compound & case & method & remark & result \\
\hline
interfacial Ge dangling bond (Si₂Ge back-bonds) at SiO$_{2}$ on unstrained Si$_{0.75}$Ge$_{0.25}$(001) & 1.4 Å into the Si0.75Ge0.25 from interface 1, total charge 0, reaction: Ge• + H2 → Ge-H + H & HISS & one path at one site in one model; the released atom ends up bonded, not free; an end point may not be fully relaxed; the same calculation in HSE06 missed its lab check & ΔE$_{TS}$ vs. DB⁰ + H$_{2}$(g) 1.58 eV; relative energy of the final state (zero: separated neutral dangling bond and H$_{2}$ gas molecule) 0.66 eV; reaction energy for infinitely separated reactants and products 1.39 eV \\
N dangling bond (backed by three Ga) near the interface of Si$_{3}$N$_{4}$ on the polar faces of Al$_{0.25}$Ga$_{0.75}$N & 0.9 Å into the Al0.25Ga0.75N from interface 2, the N face, (000-1), of Al0.25Ga0.75N against Si3N4, total charge 0, reaction: N• + H2 → N-H + H & RPBE & one path at one site in one model; the released atom ends up bonded, not free; no saddle lies above both ends; not checked against measurements & ΔE$_{TS}$ vs. DB⁰ + H$_{2}$(g) 1.20 eV \\